Simulation summary

Task: estimate the PBEsol result for ScInN2 (R-3m, no. 166) (8 GPa).
Answer: volume 11 Å³ per atom